At the vdW-DF-cx level, Zr3PtS8 [No. 164] shows a computed energy band gap of 0.67 eV.

At the rMGGAC level, ordered Mg0.25Hg0.75S0.25Te0.75 [No. 160] shows a computed energy band gap of 0.37 eV.

According to HSE12, CoSi [No. 12] has a computed energy band gap of 0.00 eV.

At the GW (G0W0 from PBEsol) level, C2N2S3 [Pnma] shows a computed energy band gap of 5.02 eV.